Computed values

| Formula | Symmetry | Case | Theory | Remark | Result |
|---|---|---|---|---|---|
| orthorhombic zinc tantalum nitride (Zn<sub>2</sub>TaN<sub>3</sub>) | Cmc2<sub>1</sub> | Zn<sub>N</sub>, site 4a at 0 0.35 0.86 | DFT-HSE06 | further charges may be stable | transition level above valence band (0/-1) 2.61 eV; transition level below conduction band (0/-1) 0.88 eV; transition level above valence band (-1/-2) 3.43 eV; transition level below conduction band (-1/-2) 0.06 eV |
| LiBO2 | I-42d | interstitial H | r2SCAN with HSE06 band edges | - | transition level above valence band (+1/-1) 5.14 eV; transition level below conduction band (+1/-1) 4.07 eV |
| TeSe2 | R-3m | interstitial Te | DFT-HSE06 | further charges may be stable | transition level above valence band (+4/+3) 0.39 eV; transition level below conduction band (+4/+3) 0.02 eV; transition level above valence band (+3/+2) 0.41 eV; transition level below conduction band (+3/+2) 0.00 eV; transition level above valence band (+2/+1) 0.41 eV; transition level below conduction band (+2/+1) 0.00 eV |
| fluorite CeO<sub>2</sub> | - | Ce<sub>i</sub> | r2SCAN with HSE06 band edges | further charges may be stable | transition level above valence band (+4/+3) 2.30 eV; transition level below conduction band (+4/+3) 1.21 eV; transition level above valence band (+3/+2) 2.41 eV; transition level below conduction band (+3/+2) 1.10 eV |